r2SCAN meta-GGA gives Hf11WO3 (P1) (far pair) a density of states N(E) averaged over approximately EF ± 0.4 eV of 0.575 states/eV per atom.